## CH2C on the (110) surface of molybdenum
rev-vdW-DF2 results
remark: some starts fell apart, so it may be short-lived
nearest surface Mo distance from adsorbate C: 2.09 Å
carbon–carbon bond length in the adsorbate: 1.43 Å
r_max(C–H), adsorbate-internal bonds: 1.13 Å